Calculations on one impact of a neutral 4 eV Xe atom on pristine Pt(111) (incident at 45° from the normal, on a line that passes 1.72 Å from Pt at the top and 1.99 Å from Pt at the top, slab at 0 K) with r2SCAN molecular dynamics (remark: one trajectory, not a mean) yield a kinetic energy of the atoms that stay (at the run's end, after 491 fs) of 0.41 eV, a gain in potential energy (at the run's end, after 491 fs) of 0.55 eV and an energy carried off by the damping that stands for the surrounding solid (at the run's end, after 491 fs) of 0.33 eV.
Calculations on one impact of a neutral 5 eV F atom on bare silicon (100) with p(2×2) dimer buckling (incident along the normal, on a line that passes 1.79 Å from Si at the top and 0.84 Å from Si 1.4 Å below the top, slab at 0 K) with r2SCAN molecular dynamics (remark: the total energy wasn't well conserved; one trajectory, not a mean) yield a kinetic energy of the atoms that stay (at the run's end, after 243 fs) of 2.60 eV, a gain in potential energy (at the run's end, after 243 fs) of 1.92 eV and an energy carried off by the damping that stands for the surrounding solid (at the run's end, after 243 fs) of 0.58 eV.